Computed values

Task: estimate the MACE-MPA-0 (machine-learned potential) result for YZrZn2 (P4/mmm) (remark: without LO-TO splitting).
Answer: highest zone-center phonon 142 cm⁻¹

Task: estimate the PBEsol result for Y6CuSe3S2 (C2/m) (remark: without LO-TO splitting).
Answer: highest zone-center phonon 284 cm⁻¹

Q: What does SevenNet-l3i5+D3(BJ) (machine-learned potential) give for BaSe2O5 (C2/c) (remark: without LO-TO splitting)?
A: The highest zone-center phonon is 834 cm⁻¹.

Q: What does PBEsol give for Rh3PtAl4 (P4/mmm) (remark: without LO-TO splitting)?
A: The highest zone-center phonon is 398 cm⁻¹.

Task: estimate the PET-MAD-S 1.6 (machine-learned potential) result for SnTe5 (P2/m) (remark: without LO-TO splitting).
Answer: highest zone-center phonon 155 cm⁻¹

Q: What does PBEsol give for Al2B2P3Sb (R3m) (remark: without LO-TO splitting)?
A: The highest zone-center phonon is 743 cm⁻¹.

Q: What does PET-OMat-S (machine-learned potential) give for NaCaP (F-43m) (remark: without LO-TO splitting)?
A: The highest zone-center phonon is 224 cm⁻¹.

Q: What does PET-MAD-S 1.6 (machine-learned potential) give for Pd3Au4Cu (C2/m) (remark: without LO-TO splitting)?
A: The highest zone-center phonon is 182 cm⁻¹.

Q: What does MACE-MPA-0 (machine-learned potential) give for Ti2CoAl (R3m) (remark: doubtful: it relaxed to a cell whose proportions differ from the given one's by over 8%; without LO-TO splitting)?
A: The highest zone-center phonon is 263 cm⁻¹.

Q: What does PBEsol give for AuNiBi2 (P-3m1) (remark: without LO-TO splitting)?
A: The highest zone-center phonon is 185 cm⁻¹.

Q: What does SevenNet-l3i5 (machine-learned potential) give for LaZnAs2 (P4/nmm) (remark: without LO-TO splitting)?
A: The highest zone-center phonon is 188 cm⁻¹.

Task: estimate the PET-OMat-S (machine-learned potential) result for Pd3AuIn (Cmcm) (remark: without LO-TO splitting).
Answer: highest zone-center phonon 181 cm⁻¹

Task: estimate the MACE-MPA-0 (machine-learned potential) result for Cs2LaAgI6 (P-3m1) (remark: without LO-TO splitting).
Answer: highest zone-center phonon 138 cm⁻¹

Task: estimate the PBEsol result for MgBeSn2As4 (I-4) (remark: without LO-TO splitting).
Answer: highest zone-center phonon 496 cm⁻¹

Q: What does PBEsol give for BaLa3 (R-3m) (remark: without LO-TO splitting)?
A: The highest zone-center phonon is 91 cm⁻¹.

Task: estimate the PBEsol result for Zr4NbC4 (I4/m) (remark: without LO-TO splitting).
Answer: highest zone-center phonon 646 cm⁻¹

Q: What does SevenNet-l3i5+D3(BJ) (machine-learned potential) give for In3GaSe3S (Pm) (remark: without LO-TO splitting)?
A: The highest zone-center phonon is 290 cm⁻¹.

Task: estimate the EAM (force field) result for CoCu2Al4 (C2/m) (remark: doubtful: it relaxed to a cell whose proportions differ from the given one's by over 8%; without LO-TO splitting).
Answer: highest zone-center phonon 305 cm⁻¹

Task: estimate the PBEsol result for Ca2LaAu2 (P4/mbm) (remark: without LO-TO splitting).
Answer: highest zone-center phonon 180 cm⁻¹

Q: What does PET-OMat-S (machine-learned potential) give for BaYCuSe3 (P21/m) (remark: without LO-TO splitting)?
A: The highest zone-center phonon is 197 cm⁻¹.

Task: estimate the MACE-MPA-0 (machine-learned potential) result for MgPb3S3Se (Cm) (remark: without LO-TO splitting).
Answer: highest zone-center phonon 231 cm⁻¹

Q: What does r2SCAN give for Sr2IrGa2 (C2/m) (remark: without LO-TO splitting)?
A: The highest zone-center phonon is 200 cm⁻¹.

Q: What does PET-OMat-S (machine-learned potential) give for Ge3SSeTe (Cm) (remark: without LO-TO splitting)?
A: The highest zone-center phonon is 229 cm⁻¹.

Task: estimate the PBEsol result for Sr2Cu3Al6 (P-62m) (remark: without LO-TO splitting).
Answer: highest zone-center phonon 347 cm⁻¹